| crystal | space group | theory | energy of mixing ΔE_mix (reference states: MgSiAs2 and MgGeAs2, both in space group I-42d) [meV per atom] |
|---|---|---|---|
| ordered MgSi0.5Ge0.5As2 | #82 | LDA | -0.418 |